{"compound": "Mn3Pd2Au4", "space_group": "P-1", "method": "r2SCAN", "volume per atom [Å³/atom]": 16.2}